According to r2SCAN meta-GGA, PdPt₂Ag (R3̄m) has a bulk modulus B of 202 GPa.
According to r2SCAN meta-GGA, Sr₂Pt₄Ga₃Sb (P4̄m2) has a bulk modulus B of 105 GPa.
According to r2SCAN meta-GGA, ScTi₂Cu₆ (R3̄m) has a bulk modulus B of 127 GPa.
According to r2SCAN meta-GGA, Cu₄Au₃Al₂ (P1̄) has a bulk modulus B of 151 GPa.
According to r2SCAN+rVV10, Y₆RuTe₂ (P6̄2m) has a bulk modulus B of 64 GPa.
At the r2SCAN meta-GGA level, La₃CuAl₃Ge₂ (P6̄2m) shows a bulk modulus B of 72 GPa.
At the r2SCAN+U level, Sr₃Mn₂HfO₉ (P3̄m1) shows a bulk modulus B of 180 GPa.
According to r2SCAN meta-GGA, SbO(AsO₄) (P2₁2₁2₁) has a bulk modulus B of 67 GPa.
According to r2SCAN meta-GGA, La₄Ni₃Ga (Pmm2) has a bulk modulus B of 49 GPa.
At the r2SCAN meta-GGA level, Ti₅B₂Te (I4/mcm) shows a bulk modulus B of 146 GPa.
According to r2SCAN meta-GGA, Ta3WB4 (Pm) has a bulk modulus B of 315 GPa.
At the r2SCAN meta-GGA level, NbRhCu₄ (F4̄3m) shows a bulk modulus B of 206 GPa.
At the r2SCAN meta-GGA level, Ca₂AuZn₄Ga₃ (P4̄m2) shows a bulk modulus B of 69 GPa.
According to r2SCAN meta-GGA, LaMgAg₄In₂ (R3̄m) has a bulk modulus B of 70 GPa.
According to r2SCAN meta-GGA, Y₂CoAs (Amm2) has a bulk modulus B of 82 GPa.
According to r2SCAN meta-GGA, Zr₄RuRh₃ (P4/mmm) has a bulk modulus B of 179 GPa.